Calculations on orthorhombic CaGe2La (Amm2) with r²SCAN yield an E_form of -0.83 eV atom⁻¹.
Calculations on orthorhombic CuPd2S4 (Cmmm) with r²SCAN yield an E_form of -0.33 eV atom⁻¹.
Calculations on triclinic CoCs2F12Pd3 (P-1) with r2SCAN+U yield a Co–F nearest-neighbor distance of 1.95 Å, a Pd–F nearest-neighbor distance of 1.96 Å and a Cs–F nearest-neighbor distance of 3.02 Å.
With r2SCAN+U shifted to the HSE06 gap, we obtain for LiFeP2O7 (P21) a direct absorption onset at α = 1 μm⁻¹ of 4.17 eV, a calculated absorption onset relative to the band gap of 0.00 eV, a direct absorption onset at α = 10 μm⁻¹ of 4.22 eV, a linear absorption coefficient (direct transitions, 589 nm) of 0.00 per μm and a maximum theoretical PV efficiency for a 0.5-micrometer-thick absorber (direct absorption only) of 0.0 %.
Calculations on hexagonal GaInRh (P-62m) with r²SCAN yield a Fermi-level density of states of 0.29 per eV per atom.
With r2SCAN+U, we obtain for inverse spinel Ga2NiO4 (Imma) a b-axis hole mass m_h,b of 0.70 m_e, an effective hole mass parallel to a of 5.3 m_e and a hole eff. mass (c direction) of 19 m_e.
With r²SCAN, we obtain for orthorhombic Ir2MnZr3 (Cmmm) a net spin moment of 0.42 μB per atom.
Calculations on Na2MgBr4 (Cmmm) with r2SCAN + SOC yield a magnitude of the valence-band spin splitting of 0.00 meV, a valence-band spin-splitting coefficient α of 0.00 eV Å, a conduction band spin-splitting energy of 0.00 meV and a spin-splitting parameter α of the conduction band of 0.00 eV Å.